Computed values

ZnS (#216), P_S substitutional defect at a 30° Shockley partial with S core, Burgers vector 1/6⟨112⟩, line along ⟨110⟩, glide plane (111), core structure: glide set, unreconstructed, one defect per 15.2 Å of line | DFT (r2SCAN) | d_NN(P), bulk, q = -1 2.26 Å | Lowdin charge of P, bulk defect in charge state -1 -1.49 e
Ta (#229), substitutional P (Ta site) at the mixed-character 1/2⟨111⟩ dislocation with 71° between line and Burgers vector, slip vector 1/2⟨111⟩ on (110), line sense along ⟨111⟩, one defect per 8.5 Å of dislocation length | DFT (PBEsol) | bulk value of the shortest P bond length 2.74 Å | q_Löwdin(P), bulk -0.18 e